formula; symmetry; case; theory; mean atomic volume [Å3/atom]
Sc2TiSi; P42/n; -; DFT-r2SCAN; 19.9
As₃SbTh₃; R3c, rhombohedral; -; r2SCAN+rVV10; 26.2
BiMo₂O₇; Cmcm, orthorhombic; -; r2SCAN+rVV10; 13.1
gallium antimonate (GaSbO₄); I4₁md, tetragonal; non-spin-polarized; DFT-r2SCAN; 10.8
CdMgSi; P6₃mc, hexagonal; -; DFT-r2SCAN; 20.7
Co₄Ge₄MgMo₃; I4̄2m, tetragonal; -; r2SCAN+rVV10; 14.6
bismuth manganite (BiMnO₃); P2₁/c, monoclinic; -; r2SCAN+U; 12.2
Hf3CdB4; P3m1; -; DFT-r2SCAN; 12.8
Cl₂FGa; C2/m, monoclinic; -; r2SCAN+rVV10; 21.1
Cu₂Ge₂Zn; P3̄m1, trigonal; -; DFT-r2SCAN; 16.5
MoSe₅Sn; P1, triclinic; -; r2SCAN+rVV10; 26.0
NiTi2NbN5; P-1; -; DFT-r2SCAN; 10.7
K10MgSc8GeS20; P2/m; -; DFT-HSE06; 22.9
CoLaNi₄; P6/mmm, hexagonal; -; DFT-r2SCAN; 14.0
AlInSn; P2, monoclinic; -; DFT-r2SCAN; 26.4
Be3In2O4; P63/mmc; -; DFT-r2SCAN; 15.2